Calculated properties

With TASK, we obtain for a near-interface Ge vacancy in GeO2/Ge(001) (3.5 Å into the Ge from interface 1, Ge coordination 4) (remark: one site in one model; a nearby site is lower; a lower state of another sort isn't counted; not converged with the cell's size; the same calculation in HSE06 missed its lab check) a thermodynamic charge-state transition energy (-1/-2) from the top of the germanium valence band of 0.24 eV.